Formula  System  Theory  Remark  Lattice parameter in the armchair direction [Å]  Lattice parameter in the zigzag direction [Å]  Thickness measured from the bottom atomic plane to the top atomic plane [Å]  Polar shift of the metal sublattice along the armchair direction [Å]
single layer of SnS-type SiSe  relaxed from a polar initial structure  DFT-PBEsol  not checked against measurements; another form is lower than the polar one  3.993  3.815  2.54  0.286